NiSn4 (#125)
functional: OFR2
DOS near EF (about ±0.4 eV): 0.441 states/eV per atom